Compound	Symmetry	System	Theory	Remark	Result
clean Co(0001) surface	-	tricarbonyl(trimethylenemethane)ruthenium adsorbed on a full inhibitor layer of 3-hexyne (bound by hexyne → C6H9* + ½ H2; 3.4 per nm²), surface cell area 1.47 nm²	r2SCAN+rVV10	not checked against measurements	energy of molecular adsorption, with negative values meaning bound -0.51 eV
reaction RuO(MeCp)* → RuO* + (MeCp)* on Ru(0001)	-	-	RPBE//rev-vdW-DF2	this method puts whole depositions too far uphill	ΔE_r (each adsorbed species calculated separately) 0.26 eV
c-elemental silicon	-	zinc on a lattice site adjacent to platinum on a lattice site, μ_tot(q = 0) = 0 μB, μ_tot(q = -1) = 1 μB	DD-r2SCAN	from an extrapolated curve; such barriers missed their lab check, and real ones can be far lower	classical activation energy for electron capture at charge 0, from the CC diagram 0.04 eV
BAs	F-43m	in shear on (111) along [11-2], other stresses relaxed	HSE06 on r2SCAN geometries	on a coarse k-mesh that may miss the band edges	band-gap energy at the highest point of the r2SCAN stress–strain curve 0.00 eV
4H-carborundum	-	iridium at an interstitial site, μ_tot(q = +2) = 1 μB, μ_tot(q = +1) = 0 μB, q = +2 in a metastable atomic configuration	DD-r2SCAN	one charge is never the lowest (negative U)	mass-weighted displacement ΔQ between charge states +2 and +1 1.68 amu^½ Å; largest single-atom relaxation between charge states +2 and +1 0.10 angstrom
gaseous SiF2(OSiH3)	-	name: difluoro(siloxo)silicon	ωB97M-V//ωB97X-D3(BJ)	-	Si 3s component of the MO emptied upon vertical ionization 36 %; Si 3p component of the MO emptied upon vertical ionization 31 %; F 2p component of the MO emptied upon vertical ionization 14 %; O 2p component of the MO emptied upon vertical ionization 11 %; vacated-MO fraction outside the free atoms' occupied AO shells (vertical ionization) 6 %; rms radius of the orbital vacated by ionization without geometry relaxation 1.5 angstrom
Ni	Fm-3m	solute Cd on the (111) surface, unreconstructed, with the B step (close-packed, with a triangular microfacet), on the vicinal (332) surface with terraces 11.3 Å wide, one Cd per 7.3 Å of step, relative to Cd in place of a top-layer Ni atom in the terrace's middle	r2SCAN+rVV10 on rescaled PBEsol geometries	not checked against measurements	site energy for substitution of a step-edge Ni atom -0.40 eV; site energy for substitution of a top-layer Ni atom at the foot of the step 1.06 eV; E_site (solute adatom attached to the step, μ_Ni = E_bulk per atom) -0.30 eV; site energy as a terrace adatom (extra Ni atom referenced to the bulk) 0.15 eV
gaseous SnH2Cl2	-	name: dichlorodihydridotin	PBE0-D3(BJ)//ωB97X-D3(BJ)	not checked against measurements	vertical IP 10.96 eV; adiabatic ionization energy (AIE) 10.49 eV; adiabatic electron affinity EA_ad 1.43 eV; vertical electron detachment energy of the anion 3.06 eV
CHNH* dissociation to HCN* + H* on Si-terminated IrSi(011) (cell axes ordered b < a < c)	-	-	harmonic transition-state theory on rev-vdW-DF2	this method missed its lab check on barriers	log10 of the forward rate coefficient in s⁻¹ at 200 °C -2.5; log10 of the forward rate coefficient in s⁻¹ at 300 °C 0.3; log10 of the forward rate coefficient in s⁻¹ at 400 °C 2.2; log10 of the reverse rate constant in s⁻¹ at 300 °C, per site at unit coverages 4.9
amorphous sp²-BN	-	one Kr atom, at the bottleneck of one cell, in a ring of 7 B and 7 N atoms, centered 1.55 Å from the nearest atom of the unperturbed glass, shortest contact Kr–B 2.43 Å	PBE0-D3(BJ) on r2SCAN+rVV10 geometries	not checked against measurements; the glass is a bond-switching model; bonds of the glass change	overall permeation barrier along the optimal minimum-energy path (MEP) through the glass, referenced to the isolated gas species 4.63 eV; energy barrier for diffusion along the easiest path through the glass (highest point minus lowest-energy site) 4.83 eV
amorphous Al2O3 surface with an OH density of 7.2 nm⁻²	-	Mo(CO)6 adsorbed on a full inhibitor layer of CF3COOH (bound by CF3COOH + OH* → C2O2F3* + H2O; 3.6 per nm²), surface cell area 1.11 nm²	optB88-vdW//r2SCAN+rVV10	not checked against measurements; one patch of a glass that a learned potential made; the slab has a lower form	energy of molecular adsorption, with negative values meaning bound -0.79 eV
Al at a Σ = 13 (510)[001] symmetric tilt GB in body-centred cubic Mo	-	one impurity atom per 0.76 nm²	r²SCAN	this method missed its lab check	segregation energy at the most stable site, relative to a substitutional site in bulk Mo (negative = favorable segregation) -0.31 eV